DFT results

crystal & symmetry & case & functional & remark & defect–defect interaction energy (negative if attractive) [eV] \\
\hline
V$_7$SiAl$_4$C$_4$ & No. 164 & middle pair & SOGGA11 & doubtful: it includes the strain energy of another functional's geometry & 0.472 \\